Simulation summary

Compound	Space group	System	Theory	Remark	Result
YbRu2Si2	-	thin (100)-oriented layer, thickness of about 8 Å, with substitution of the outermost Ru by Co	GGA-PBEsol	-	near-EF spin polarization -39.27 %; largest atomic spin magnetic moment 0.365 μ_B
(110)-oriented MgNbZn2 surface	P4/mmm	8.3 Å thick film	r2SCAN meta-GGA	-	vacuum work function 4.0 eV
In8Se	I4/mmm	-	r2SCAN meta-GGA	-	mean atomic volume 26 Å3/atom
Mg4Pt5Al	P4/mmm	-	r2SCAN meta-GGA	-	lattice parameter along the a axis 2.940 Å; unit cell dimension c 17.66 Å
Ti3FeS6	P-31c	V_{Ti}⁰ center (site 2 of 2), supercell size: 40 atoms	r2SCAN meta-GGA	-	mean outward NN displacement Δr around the defect 0.030 Å; largest host-atom relaxation distance 0.276 Å
(010)-oriented RbKN4 surface	C2/m	4.4 Å thick film	r2SCAN meta-GGA	-	surface energy per unit area 0.3 J m-2
Cs2Zn3S4	Ibam	V_{S}⁰ center, supercell size: 36 atoms	DD-r2SCANH	-	calculated widest gap in the density of states around EF 3.782 eV; calculated occupied-unoccupied gap 3.782 eV
LaRhIn	P31m	La_{In}⁰ center, supercell size: 27 atoms, reference: pure elements	GGA-PBEsol	-	E_form 0.4 eV
Sr2Cu4AlGe3	C222	Li substituting for Cu (site 3 of 3), 1 in 12	GGA-PBEsol	-	density of states N(E) averaged over approximately EF ± 0.4 eV 0.423 states/eV per atom
MnPt3	P63/mmc	(0001) surface, 9.0 Å film	GGA-PBEsol	-	average nearest-neighbour interatomic distance 2.711 Å; vertical distance between the film's topmost and bottommost nuclei 6.754 Å; minimum atomic pair distance r_min 2.680 Å
Ti2Nb3Ta2C7	Cm	Ta_{Ti}⁰ center (site 2 of 2), supercell size: 42 atoms	DFT-LDA	-	density of states N(E) averaged over approximately EF ± 0.4 eV 0.334 states/eV per atom
Al8P5As3	Pm	-	GW (G0W0@r2SCAN)	-	calculated Eg 2.1 eV
(110)-oriented Al2AsBi surface	I-42d	4.3 Å thick film	GGA-PBEsol	-	conduction band minimum below the vacuum level 3.6 eV
Ba2Zn	-	thin (110)-oriented layer, thickness of about 12 Å, with substitution of the outermost Ba by Ca	HSE12	-	vacuum work function 3.0 eV
Sc3GaN4	C2/m	neutral Ga vacancy, 32-atom cell, from the pure elements	GGA-PBEsol	doubtful	E_form 5.6 eV
Hf4ZrSe6Te4	P3m1	O_{i}⁰ center, supercell size: 45 atoms	r2SCAN+D3(BJ)	-	density of states N(E) averaged over approximately EF ± 0.4 eV 0.163 states/eV per atom
Ti2Co2In	P4/mbm	-	HSE06 hybrid DFT	-	calculated Eg 0.0 eV
Au4Ag3CdIn	Cm	-	r2SCAN meta-GGA	-	compression modulus 115 GPa
spinel CdRh2O4	-	V_{Rh}⁰ center, supercell size: 28 atoms	DFT-LDA	doubtful: the moment doesn't fit the electron count, so bands are partly filled on this k-mesh	total magnetic moment per cell 0.646 μ_B; largest atomic spin magnetic moment 0.106 μ_B
Cd3Zn4O7	Cm	Cu_{Zn} center (site 3 of 4), 1 out of 12	r2SCANh	doubtful	calculated widest gap in the density of states around EF 0.786 eV; calculated occupied-unoccupied gap 0.786 eV
HfRuRhIn	F-43m	Al substituting for In, 1 in 8	optPBE-vdW	-	density of states N(E) averaged over approximately EF ± 0.4 eV 0.194 states/eV per atom
(110)-oriented Ga2SiSe surface	I-42d	8.0 Å thick film	HSE06 hybrid DFT	-	calculated Eg 1.5 eV
ZrTi2Se6	C2/m	sheet, 2 layers	DFT-LDA	-	density of states N(E) averaged over approximately EF ± 0.2 eV 0.243 states/eV per atom
SrAu3Si2	C2/m	-	rev-vdW-DF2	-	density of states N(E) averaged over approximately EF ± 0.4 eV 0.369 states/eV per atom